Compound, System, Theory, Result
gas-phase reaction RhCp(CO)2 + HBr = RhBr(CO)2 + CpH, -, ωB97M-V//ωB97X-D3(BJ), Eckart tunneling factor at the highest transition state (100 °C) 2.2; Eckart tunneling factor at the highest transition state (200 °C) 1.7; Eckart tunneling factor at the highest transition state (300 °C) 1.4; Eckart tunneling factor at the highest transition state (400 °C) 1.3
the gas-phase oxidative addition Mo(C6H6)(CO)2 + CH3CH2I → Mo(C2H5)(C6H6)I(CO)2, -, ωB97M-V//ωB97X-D3(BJ), Eckart tunneling factor at the highest transition state (100 °C) 1.2; Eckart tunneling factor at the highest transition state (200 °C) 1.1; Eckart tunneling factor at the highest transition state (300 °C) 1.1; Eckart tunneling factor at the highest transition state (400 °C) 1
gas-phase ligand exchange MoCp2Cl2 + AlH3 → MoHCpCl2 + AlH2Cp, -, ωB97M-V//ωB97X-D3(BJ), "Eckart tunneling factor at the highest transition state (100 °C, triplet path) 1; Eckart tunneling factor at the highest transition state (200 °C, triplet path) 1; Eckart tunneling factor at the highest transition state (300 °C, triplet path) 1; Eckart tunneling factor at the highest transition state (400 °C, triplet path) 1"
gas-phase protolysis Cu(acac)2 + HN(CH3)2 → Cu(N(CH3)2)(acac) + Hacac, "Hacac: acetylacetone (enol), acac: acetylacetonate", ωB97M-V//ωB97X-D3(BJ), Eckart tunneling factor at the highest transition state (100 °C) 1; Eckart tunneling factor at the highest transition state (200 °C) 1; Eckart tunneling factor at the highest transition state (300 °C) 1; Eckart tunneling factor at the highest transition state (400 °C) 1